DFT results

According to r2SCAN+rVV10 with HSE06 band edges, a film of Hf(101̄0) on 6H SiC(101̄0) (remark: this method failed a lab check: a barrier's change between two metals on one substrate) has a φBn of 1.07 eV and a φBp of 1.84 eV.
At the r2SCAN+rVV10 level, C2/m TaSb2(20-1) on Pnma YAlO3(001) (remark: this method failed a lab check: work of separation) shows a work of separation W_sep of 0.60 J/m².
At the r2SCAN+rVV10 with HSE06 band edges level, P4/mmm Sr2Nb5O9(001) on P63/m Si3N4(10-10) (remark: this method failed a lab check: a barrier's change between two metals on one substrate) shows a φBn of 2.35 eV and a φBp of 3.44 eV.
According to r2SCAN+rVV10 with HSE06 band edges, cubic GaN(110) deposited on ZnAs₂(010) has a VBM of GaN relative to ZnAs₂ of -1.83 eV and a CBM of GaN relative to ZnAs₂ of 0.29 eV.
At the r2SCAN+rVV10 with HSE06 band edges level, Ir(001) on In2O3(110) (bixbyite structure) shows a φBn of -0.09 eV.
At the HSE06 + spin-orbit coupling level, the Al₀.₈₁₂₅Ga₀.₁₈₇₅As₀.₆₈₇₅P₀.₃₁₂₅/GaAs₀.₈₁₂₅P₀.₁₈₇₅ interface on GaAs(001) shows a CBM of GaAs₀.₈₁₂₅P₀.₁₈₇₅ relative to Al₀.₈₁₂₅Ga₀.₁₈₇₅As₀.₆₈₇₅P₀.₃₁₂₅ of 0.062 eV, a VBM of Al₀.₈₁₂₅Ga₀.₁₈₇₅As₀.₆₈₇₅P₀.₃₁₂₅ relative to GaAs₀.₈₁₂₅P₀.₁₈₇₅ of -0.521 eV, a calculated band gap Eg of Al₀.₈₁₂₅Ga₀.₁₈₇₅As₀.₆₈₇₅P₀.₃₁₂₅ of 1.918 eV and a calculated band gap Eg of GaAs₀.₈₁₂₅P₀.₁₈₇₅ of 1.459 eV.
At the r²SCAN level, an YAu/AlGaAs₂(001) Schottky contact shows an areal energy density of the interface of -0.43 J/m².
At the HSE06 + spin-orbit coupling level, the GaAs₀.₈₇₅P₀.₁₂₅/AlP₀.₇₅Sb₀.₂₅ interface on GaAs(001) shows a CBM of AlP₀.₇₅Sb₀.₂₅ relative to GaAs₀.₈₇₅P₀.₁₂₅ of -0.224 eV, a VBM of GaAs₀.₈₇₅P₀.₁₂₅ relative to AlP₀.₇₅Sb₀.₂₅ of 0.328 eV, a calculated band gap Eg of GaAs₀.₈₇₅P₀.₁₂₅ of 1.401 eV and a calculated band gap Eg of AlP₀.₇₅Sb₀.₂₅ of 1.504 eV.
At the r2SCAN+rVV10 level, NaTmS₂(101̄4) on Cu₂ZnSnSe₄(001) shows a work of separation W_sep of 0.86 J/m², a minimum interfacial distance of 2.29 Å and an interface dipole of -0.82 eV.
At the r2SCAN+rVV10 with HSE06 band edges level, Sb₂S₃(100) deposited on ZnAl₂Se₄(100) shows a VBM of Sb₂S₃ relative to ZnAl₂Se₄ of 0.60 eV and a CBM of Sb₂S₃ relative to ZnAl₂Se₄ of -0.84 eV.
At the r2SCAN+rVV10 level, MgCN₂(011̄2) on ZnTe(100) shows a work of separation W_sep of 0.36 J/m², a minimum interfacial distance of 2.11 Å and an interface dipole of -0.99 eV.
At the HSE06 + spin-orbit coupling level, the Al₀.₆₂₅Ga₀.₃₇₅As/In₀.₇₅Al₀.₂₅P interface on GaAs(001) shows a CBM of In₀.₇₅Al₀.₂₅P relative to Al₀.₆₂₅Ga₀.₃₇₅As of -0.143 eV, a VBM of Al₀.₆₂₅Ga₀.₃₇₅As relative to In₀.₇₅Al₀.₂₅P of 0.190 eV, a calculated band gap Eg of Al₀.₆₂₅Ga₀.₃₇₅As of 1.955 eV and a calculated band gap Eg of In₀.₇₅Al₀.₂₅P of 2.002 eV.
According to r2SCAN+rVV10, BiTi₈O₇(010) on MgMoN₂(0001) has a minimum interfacial distance of 1.99 Å and an interface dipole of 0.88 eV.
According to r2SCAN+rVV10, Fm-3m NaBr(110) on Cmc21 BaZnF4(010) has a work of separation W_sep of 0.50 J/m², a minimum interfacial distance of 2.30 Å and an interface dipole of 0.72 eV.
According to r2SCAN+rVV10, Ni₂Si(001) on TiB₂(101̄2) has a work of separation W_sep of 4.41 J/m², a minimum interfacial distance of 2.01 Å and a V_CPD of 1.34 eV.
According to r2SCAN+rVV10, SrTiO₃(110) (distorted by relaxation) on ML WS₂ (remark: this method missed its lab check) has an out-of-plane high-frequency dielectric constant of the film of 5.48.